Calculated properties

- B_Ge defect at film site 4 of Ge/a-Ti0.50Ge0.50 interface sample 1 (coordination environment: 6 Ti, 2 Ge): PET-MAD (a learned potential, unrelaxed) dopant segregation energy referenced to the bulk 0.128 eV
- Σ13(320) molybdenum grain boundary: r²SCAN (on a learned potential's structure) resistance-area product 0.7184 fΩ m²
- O–Si(IV)–O jump of nitrogen around site 59 (∠Si–O–Si = 133° and 174°) in model A of amorphous SiO2 strained by +4.5%: PET-MAD (a learned potential, repeats: 2x2x1) form. energy w.r.t. the atom in c-Si 3.31 eV, energy change ΔE of the diffusion jump 0.899 eV
- O/Ru(0001) after exposure to 3 L of O2 at 400 K: kinetic Monte Carlo on the mean of r²SCAN and BEEF-vdW O adatom coverage 0.26 ML